{"formula": "low quartz (SiO2)", "case": "carbon–copper defect pair (C_O–Cu_i), charge +2, spin 1/2, about C1 symmetry, nucleus: Cu with 2 O at 1.86 to 1.89 Å and 1 C at 2.11 Å, part of the defect, 2.11 Å from the atom with the most spin", "xc": "HSE06", "remark": "not checked against measurements; may be spin-contaminated", "copper-63 quadrupolar coupling constant [MHz]": 76.3, "nuclear quadrupole coupling asymmetry η": 0.59}